| Formula | Space group | Case | Functional | Remark | Result | expt. |
|---|---|---|---|---|---|---|
| InAlNSb | P3m1 | (11-20) surface, 5.8 Å slab | PBEsol | - | E_surf 0.42 J m-2 | - |
| w-boron nitride | P63mc | (11-20) surface, 5.1 Å slab | HSE03 | - | ionization potential 7.30 eV | - |
| CdZnO2 | Pm | - | PBE+D3(BJ) | doubtful | electronic density of states near the Fermi level (within about 0.4 eV) 0.029 states/eV per atom | - |
| dialuminum triselenide (Al2Se3) | R3 | - | r2SCAN | - | theoretical largest E_g near the Fermi energy 1.789 eV; theoretical HOMO-LUMO energy gap ΔE_HL 1.789 eV | Al2Se3 (defect wurtzite, P63mc): band gap 3.1 eV (300 K) |
| WGeSi | I4mm | (110) surface, 18.4 Å slab | PBEsol | - | electron work function 4.42 eV | - |
| VWGe2Si2 | Amm2 | neutral V-on-W antisite, 36-atom cell | r2SCAN+rVV10 | - | electronic density of states near the Fermi level (within about 0.4 eV) 0.342 states/eV per atom | - |
| InGaS2 | Pmn21 | (100) surface, 7.5 Å slab | PBEsol | - | electron affinity (EA) 4.52 eV | - |
| NbSiC2 | R3m | - | PET-OMAD-S (machine-learned potential) | - | formation energy per atom 0.11 eV per atom | - |